Computed values

Calculations on decomposition of adsorbed CCC to adsorbed C2 and adsorbed atomic carbon on Al-terminated Al3Ta(110) with harmonic transition-state theory on optB88-vdW//rev-vdW-DF2 (remark: the same calculation in rev-vdW-DF2 missed its lab check on barriers; the surface itself rearranges) yield a log10 of the forward rate coefficient in s⁻¹ at 200 °C of -17.1, a log10 of the forward rate coefficient in s⁻¹ at 300 °C of -11.8, a log10 of the forward rate coefficient in s⁻¹ at 400 °C of -8.1 and a base-10 logarithm of the per-site reverse rate constant in s⁻¹ at 300 °C and unit coverages of 6.0.

With r²SCAN+rVV10, we obtain for a single Ir adatom at a B step (with a triangular microfacet) of Ru(0001) (remark: this method missed its lab check on barriers; the program warned about an electronic state; the slab's magnetism may be an artefact) an activation energy for adatom hopping on the upper terrace of 0.604 eV, a step-edge crossing barrier for a downward hop, referenced to the adatom at the upper edge of 0.471 eV, an ESB for a descending hop (descent transition state relative to terrace transition state) of 0.070 eV, an activation energy for step descent via the exchange mechanism, starting at the upper edge of 0.461 eV and an ES barrier for descent by exchange, E_saddle(step) − E_saddle(terrace) of 0.061 eV.

Calculations on the reaction AlCH3(g) → AlCH3* (adsorption of a growth species) on clean (11-20) GaN (1.14 nm² surface cell) with r²SCAN+rVV10 (remark: its k-points omit Γ, so the gap may be too wide) yield a highest occupied level of the slab (before adsorption, relative to vacuum) of -6.20 eV, a lowest unoccupied level of the slab (before adsorption, relative to vacuum) of -3.12 eV, a highest occupied level of the slab (with the molecule adsorbed, relative to vacuum) of -5.07 eV and a lowest unoccupied level of the slab (with the molecule adsorbed, relative to vacuum) of -2.55 eV.

Calculations on gaseous SnHF (name: fluorohydridotin) with binary-encounter-Bethe (BEB) theory on Hartree-Fock orbitals with an ωB97M-V threshold (remark: not checked against measurements) yield a total cross section for ionization by electron impact at 70 eV of 5.18 Å², a total cross section for ionization by electron impact at 100 eV of 4.98 Å², a total cross section for ionization by electron impact at 200 eV of 3.94 Å², a total cross section for ionization by electron impact at 500 eV of 2.33 Å² and a total cross section for ionization by electron impact at 1000 eV of 1.42 Å².